Simulation summary

Formula  Space group  Functional  Lowest optical phonon at the zone centre (negative if imaginary) [cm⁻¹]
Mg-Zr-Ag compound Mg4ZrAg5  P4/mmm, tetragonal  PBEsol  50.54